Simulation summary

We ran binary-encounter-Bethe (BEB) theory on Hartree-Fock orbitals with an ωB97M-V threshold on gaseous Sb(NMe2)2 (name: bis(dimethylamido)antimony) (remark: this method missed its lab check) and found that its peak total electron-impact ionisation cross-section is 20.1 Å².

When gaseous AlEt2 (name: diethylaluminium) is calculated with binary-encounter-Bethe (BEB) theory on G0W0 levels//ωB97X-D3(BJ) (remark: this method missed its lab check), the peak total electron-impact ionisation cross-section is 16.4 Å².

We ran binary-encounter-Bethe (BEB) theory on G0W0 levels//ωB97X-D3(BJ) on gaseous Se(NH2)2 (name: diamidoselenium) (remark: this method missed its lab check) and found that its peak total electron-impact ionisation cross-section is 10.1 Å².

When gaseous WH2Cl3 (name: trichlorodihydridotungsten) is calculated with binary-encounter-Bethe (BEB) theory on G0W0 levels//ωB97X-D3(BJ) (remark: not checked against measurements; a structure keeps a stray imaginary mode), the peak total electron-impact ionisation cross-section is 16.3 Å² and the position of the maximum in the electron ionisation cross-section is 68 eV.

We ran binary-encounter-Bethe (BEB) theory on G0W0 levels//ωB97X-D3(BJ) on gaseous P(NH2)3 (name: triaminophosphine) (remark: this method missed its lab check) and found that its peak total electron-impact ionisation cross-section is 12.3 Å².

We ran binary-encounter-Bethe (BEB) theory on G0W0 levels//ωB97X-D3(BJ) on gaseous Cu(NH2)2 (name: diamidocopper) (remark: not checked against measurements) and found that its peak total electron-impact ionisation cross-section is 9.66 Å² and its position of the maximum in the electron ionisation cross-section is 90 eV.

We ran binary-encounter-Bethe (BEB) theory on G0W0 levels//ωB97X-D3(BJ) on gaseous GeH3(OMe) (name: methoxygermane) (remark: this method missed its lab check) and found that its peak total electron-impact ionisation cross-section is 9.31 Å².

When gaseous Si(OMe)3(acac) (name: (acetylacetonato)trimethoxysilane) is calculated with binary-encounter-Bethe (BEB) theory on Hartree-Fock orbitals with an ωB97M-V threshold (remark: this method missed its lab check), the peak total electron-impact ionisation cross-section is 28.5 Å².